DFT results

We ran rev-vdW-DF2 on the reaction CuI* + Al* → AlI* + Cu* on Cu(111) (remark: the saddle is only one stage's, and another may be higher; DFT didn't follow the whole path) and found that its Cu-I distance in the transition state (breaking bond) is 2.41 Å, its I-Al distance in the transition state (forming bond) is 4.03 Å, its magnitude of the transition state's imaginary frequency (rigid slab) is 20 cm-1, its net Bader charge on the adsorbate in the transition state is 0.54 e and its zero-point correction to the forward barrier is 0.00 eV.